Calculated properties

Task: estimate the PET-OMat-S+D3(BJ) (machine-learned potential) result for TiZnCu2S4 (space group Pmn2_1).
Answer: Voigt–Reuss–Hill shear modulus 18.25 GPa, modulus of elasticity (Hill average) 51.12 GPa, Hill-averaged Poisson ratio 0.400, vL (polycrystal) 5.153 km/s, S-wave velocity of the polycrystalline material 2.101 km/s and Debye temperature derived from elastic moduli 267.8 K

Q: What does HSE06 give for Ni3Sr2 (space group P-3m1)?
A: The computed VBM–CBM gap is 0.00 eV.

Q: What does r²SCAN+D3(BJ) give for HfO3 (space group Cmcm)?
A: The volume per atom is 11.5 A^3/atom.

Task: estimate the PBEsol result for NiPtFe3Mn (space group Pmm2) (remark: doubtful).
Answer: Voigt–Reuss–Hill shear modulus 111.9 GPa, modulus of elasticity (Hill average) 283.0 GPa, Hill-averaged Poisson ratio 0.265, vL (polycrystal) 5.564 km/s, S-wave velocity of the polycrystalline material 3.146 km/s and Debye temperature derived from elastic moduli 459.4 K